First-principles data

MnPt₈Al₂ [C2/m] / DFT-r2SCAN / quadrupole coupling size (Al): 5.09 MHz / highest NQR line (Al): 1.51 MHz
NbMnGa [Imma] / DFT-r2SCAN / quadrupole coupling size (Mn): 12.3 MHz / highest NQR line (Mn): 3.70 MHz / field gradient Vzz (Ga): 5.31 ×10²¹ V/m² / field gradient's asymmetry (Ga): 0.67 / quadrupole coupling size (Ga): 21.9 MHz / highest NQR line (Ga): 11.8 MHz